Calculated properties

* B2 FeRh [Pm-3m]: r²SCAN + SOC spin part of the magnetisation 1.95 T [measured: saturation moment per atom 1.85 μB (CsCl-type, polycrystal, 52.0 at.% Rh; high-temperature ferromagnetic phase, extrapolated to 0 K, magnetization)]
* Gd1 Lu1 O8 P2 [I-4m2, no. 119]: r²SCAN + SOC spin part of the magnetisation 0.57 T